compound; symmetry; theory; result
cubic Ba4Pd3; I-43d; r2SCAN meta-GGA; "V_zz(Ba) -3.45 ×10²¹ V/m²; EFG asymmetry parameter η at the Ba site 0.00; Ba quadrupolar coupling constant C_Q (absolute value) 19.7 MHz; highest Ba NQR frequency 9.83 MHz; V_zz(Pd) -4.77 ×10²¹ V/m²; EFG asymmetry parameter η at the Pd site 0.00"
monoclinic ZrZn11Al; C2/m; r2SCAN meta-GGA; "V_zz(Zr) -0.78 ×10²¹ V/m²; EFG asymmetry parameter η at the Zr site 0.49; Zr quadrupolar coupling constant C_Q (absolute value) 3.33 MHz; highest Zr NQR frequency 0.958 MHz; V_zz(Al) -0.54 ×10²¹ V/m²; EFG asymmetry parameter η at the Al site 0.11"
orthorhombic SiNCl; Pca21; r2SCAN+rVV10; "V_zz(Cl) 18.9 ×10²¹ V/m²; EFG asymmetry parameter η at the Cl site 0.09; Cl quadrupolar coupling constant C_Q (absolute value) 37.4 MHz; highest Cl NQR frequency 18.7 MHz"
orthorhombic BaSnBi; Immm; r2SCAN+rVV10; "V_zz(Ba) 1.04 ×10²¹ V/m²; EFG asymmetry parameter η at the Ba site 0.05; Ba quadrupolar coupling constant C_Q (absolute value) 5.93 MHz; highest Ba NQR frequency 2.97 MHz; V_zz(Sn) -10.3 ×10²¹ V/m²; EFG asymmetry parameter η at the Sn site 0.84"
orthorhombic HfZr12Bi3; Pmmm; r2SCAN meta-GGA; "V_zz(Hf) 5.93 ×10²¹ V/m²; EFG asymmetry parameter η at the Hf site 0.68; Hf quadrupolar coupling constant C_Q (absolute value) 483 MHz; highest Hf NQR frequency 98.4 MHz"
tetragonal Hf3Rh4Zn; P4/mmm; r2SCAN meta-GGA; "V_zz(Rh) 4.03 ×10²¹ V/m²; EFG asymmetry parameter η at the Rh site 0.15; V_zz(Zn) 0.49 ×10²¹ V/m²; EFG asymmetry parameter η at the Zn site 0.00; Zn quadrupolar coupling constant C_Q (absolute value) 1.43 MHz; highest Zn NQR frequency 0.430 MHz"
triclinic Cs2Li2GeO4; P-1; r2SCAN meta-GGA; "V_zz(Ge) 4.97 ×10²¹ V/m²; EFG asymmetry parameter η at the Ge site 0.98; Ge quadrupolar coupling constant C_Q (absolute value) 23.5 MHz; highest Ge NQR frequency 3.60 MHz"
orthorhombic SrCa2ZnO4; Cmcm; r2SCAN meta-GGA; "V_zz(Sr) 2.36 ×10²¹ V/m²; EFG asymmetry parameter η at the Sr site 0.23; Sr quadrupolar coupling constant C_Q (absolute value) 17.4 MHz; highest Sr NQR frequency 2.89 MHz; V_zz(Ca) 1.55 ×10²¹ V/m²; EFG asymmetry parameter η at the Ca site 0.28"
monoclinic AuVTe4; P2/m; r2SCAN+rVV10; "V_zz(V) -6.37 ×10²¹ V/m²; EFG asymmetry parameter η at the V site 0.32; V quadrupolar coupling constant C_Q (absolute value) 8.00 MHz; highest V NQR frequency 1.70 MHz"
orthorhombic Ba3InBi3; Cmce; r2SCAN+rVV10; "V_zz(In) -3.96 ×10²¹ V/m²; EFG asymmetry parameter η at the In site 0.50; In quadrupolar coupling constant C_Q (absolute value) 73.8 MHz; highest In NQR frequency 12.1 MHz"
orthorhombic K2IrCl5·H2O; Pnma; r2SCAN meta-GGA; "V_zz(K) 0.87 ×10²¹ V/m²; EFG asymmetry parameter η at the K site 0.31; K quadrupolar coupling constant C_Q (absolute value) 1.27 MHz; highest K NQR frequency 0.644 MHz; V_zz(O) -14.4 ×10²¹ V/m²; EFG asymmetry parameter η at the O site 0.42"
RbAu(IO3)4; C2; r2SCAN meta-GGA; "V_zz(Rb) -2.78 ×10²¹ V/m²; EFG asymmetry parameter η at the Rb site 0.65; Rb quadrupolar coupling constant C_Q (absolute value) 8.98 MHz; highest Rb NQR frequency 4.79 MHz"
Zr3Sn4Sb2; C2; r2SCAN meta-GGA; "V_zz(Sb) -14.9 ×10²¹ V/m²; EFG asymmetry parameter η at the Sb site 0.98; Sb quadrupolar coupling constant C_Q (absolute value) 196 MHz; highest Sb NQR frequency 51.9 MHz"
monoclinic Na2AgU2Se6; C2/m; r2SCAN+rVV10; "V_zz(Na) -0.182 ×10²¹ V/m²; EFG asymmetry parameter η at the Na site 0.27; Na quadrupolar coupling constant C_Q (absolute value) 0.458 MHz; highest Na NQR frequency 0.232 MHz; V_zz(Ag) 2.60 ×10²¹ V/m²; EFG asymmetry parameter η at the Ag site 0.90"
tetragonal Ta4FeAl; P4/mcc; r2SCAN meta-GGA; "V_zz(Ta) 11.3 ×10²¹ V/m²; EFG asymmetry parameter η at the Ta site 0.21; Ta quadrupolar coupling constant C_Q (absolute value) 870 MHz; highest Ta NQR frequency 186 MHz; V_zz(Fe) 1.56 ×10²¹ V/m²; EFG asymmetry parameter η at the Fe site 0.00"
orthorhombic AlTe; Fmm2; r2SCAN+rVV10; "V_zz(Al) -3.36 ×10²¹ V/m²; EFG asymmetry parameter η at the Al site 0.01; Al quadrupolar coupling constant C_Q (absolute value) 11.9 MHz; highest Al NQR frequency 3.58 MHz; V_zz(Te) -13.4 ×10²¹ V/m²; EFG asymmetry parameter η at the Te site 0.07"
cubic Ba3Pd4Zn4; I-43m; r2SCAN meta-GGA; "V_zz(Ba) -14.6 ×10²¹ V/m²; EFG asymmetry parameter η at the Ba site 0.00; Ba quadrupolar coupling constant C_Q (absolute value) 83.4 MHz; highest Ba NQR frequency 41.7 MHz; V_zz(Pd) -6.66 ×10²¹ V/m²; EFG asymmetry parameter η at the Pd site 0.00"
CsRbPdCl4; Pmmm; r2SCAN+rVV10; "V_zz(Cs) 4.03 ×10²¹ V/m²; EFG asymmetry parameter η at the Cs site 0.31; Cs quadrupolar coupling constant C_Q (absolute value) 0.334 MHz; highest Cs NQR frequency 0.071 MHz; V_zz(Rb) -2.13 ×10²¹ V/m²; EFG asymmetry parameter η at the Rb site 0.82"
MgCoIr; Imma; r2SCAN meta-GGA; "V_zz(Mg) 0.94 ×10²¹ V/m²; EFG asymmetry parameter η at the Mg site 0.11; Mg quadrupolar coupling constant C_Q (absolute value) 4.54 MHz; highest Mg NQR frequency 1.36 MHz; V_zz(Co) 4.38 ×10²¹ V/m²; EFG asymmetry parameter η at the Co site 0.92"
tetragonal KCu2InF8; I422; r2SCAN+U; "V_zz(K) 2.92 ×10²¹ V/m²; EFG asymmetry parameter η at the K site 0.00; K quadrupolar coupling constant C_Q (absolute value) 4.26 MHz; highest K NQR frequency 2.13 MHz; V_zz(Cu) -17.0 ×10²¹ V/m²; EFG asymmetry parameter η at the Cu site 0.07"
rhombohedral Rb2Mg(SeO3)2; R-3m; r2SCAN meta-GGA; "V_zz(Rb) -3.47 ×10²¹ V/m²; EFG asymmetry parameter η at the Rb site 0.00; Rb quadrupolar coupling constant C_Q (absolute value) 11.2 MHz; highest Rb NQR frequency 5.59 MHz; V_zz(Mg) -0.176 ×10²¹ V/m²; EFG asymmetry parameter η at the Mg site 0.00"
monoclinic CsNi(SCN)3; P21/c; r2SCAN meta-GGA; "V_zz(Cs) -3.73 ×10²¹ V/m²; EFG asymmetry parameter η at the Cs site 0.58; Cs quadrupolar coupling constant C_Q (absolute value) 0.310 MHz; highest Cs NQR frequency 0.064 MHz"
tetragonal NiCrSbO6; P42nm; r2SCAN+U; "V_zz(Ni) -2.65 ×10²¹ V/m²; EFG asymmetry parameter η at the Ni site 0.10; Ni quadrupolar coupling constant C_Q (absolute value) 10.4 MHz; highest Ni NQR frequency 5.20 MHz; V_zz(Cr) 5.97 ×10²¹ V/m²; EFG asymmetry parameter η at the Cr site 0.73"
tetragonal CaRh2Ga2; P4/mbm; r2SCAN meta-GGA; "V_zz(Ga) 4.03 ×10²¹ V/m²; EFG asymmetry parameter η at the Ga site 0.96; Ga quadrupolar coupling constant C_Q (absolute value) 16.7 MHz; highest Ga NQR frequency 9.53 MHz"